DFT results

Compound & Symmetry & System & Functional & Remark & Result \\
\hline
As$_{2}$O$_{8}$SrZr & C2/m, #12 & - & optB88-vdW & doubtful & hole eff. mass (directional harmonic avg.) 4.487 m₀ \\
BeCdSe$_{2}$ & Pmc2$_{1}$, #26 & - & DFT (LDA) & - & hole eff. mass (directional harmonic avg.) 0.339 m₀ \\
BiSb3Se4Te2 & Pm & - & rVV10 & doubtful: the gap is so narrow that the bands may be inverted & hole eff. mass (directional harmonic avg.) 0.140 m₀ \\
Fr$_{3}$IO & P6$_{3}$/mmc, #194 & - & DFT-PBEsol & doubtful & hole eff. mass (directional harmonic avg.) 1.673 m₀ \\
Cd3Sn2ZnO6 & C2 & - & DFT-PBEsol & doubtful & hole eff. mass (directional harmonic avg.) 0.893 m₀ \\
NaCa2SbO & P4/mmm & - & r2SCAN+D3(BJ) & - & hole eff. mass (directional harmonic avg.) 0.185 m₀ \\
ordered Sn$_{0.5}$Ge$_{0.5}$S$_{0.75}$Te$_{0.25}$ & Pm, #6 & - & rev-vdW-DF2 & - & hole eff. mass (directional harmonic avg.) 0.894 m₀; G$_{H}$ 17.37 GPa; Young's modulus E in the Hill approximation 43.17 GPa; frequency of the highest optical mode at Γ in the computed cell 285.3 cm^-1; Poisson's ratio ν$_{H}$ in the Hill approximation 0.242 \\
As3PTe6 & Cm & - & HSE06+D3(BJ) & - & hole eff. mass (directional harmonic avg.) 0.132 m₀; energy relative to the composition-weighted average of As$_{2}$Te$_{3}$ and P$_{2}$Te$_{3}$ in their C2/m forms 6.014 meV atom⁻¹ \\
ordered LiMg$_{0.5}$Zn$_{0.5}$As & P-4m2, #115 & (1,1) superlattice & DFT (LDA) & - & hole eff. mass (directional harmonic avg.) 0.179 m₀ \\
CaSnSr & F-43m, #216 & - & DFT-r2SCAN & doubtful & hole eff. mass (directional harmonic avg.) 0.579 m₀ \\
Sc3Y2N5 & Immm & - & DFT-r2SCAN & - & hole eff. mass (directional harmonic avg.) 0.365 m₀; G$_{H}$ 144.8 GPa; Young's modulus E in the Hill approximation 346.9 GPa; Poisson's ratio ν$_{H}$ in the Hill approximation 0.198; aggregate compressional wave velocity V$_{P}$ 8.786 km s⁻¹ \\
calcium metatantalate (CaTa$_{2}$O$_{6}$) & P4/mmm, #123 & - & MS2 & doubtful & hole eff. mass (directional harmonic avg.) 1.491 m₀ \\
O$_{4}$Sn$_{3}$Zn & Pmm2, #25 & - & DFT-r2SCAN & - & hole eff. mass (directional harmonic avg.) 0.531 m₀ \\
As$_{2}$Br$_{3}$SbSr$_{6}$ & C2/m, #12 & - & DFT-PBEsol & - & hole eff. mass (directional harmonic avg.) 0.510 m₀; G$_{H}$ 16.69 GPa; Young's modulus E in the Hill approximation 41.77 GPa; frequency of the highest optical mode at Γ in the computed cell 161.8 cm^-1; energy relative to the composition-weighted average of Sr$_{2}$SbBr and Sr$_{2}$AsBr in their R-3m forms 3.870 meV atom⁻¹; Poisson's ratio ν$_{H}$ in the Hill approximation 0.252 \\
AgSnGaF6 & P3 & - & TASK & doubtful & hole eff. mass (directional harmonic avg.) 7.510 m₀ \\
I$_{2}$Li$_{5}$N & Immm, #71 & - & AK13 & doubtful & hole eff. mass (directional harmonic avg.) 6.149 m₀ \\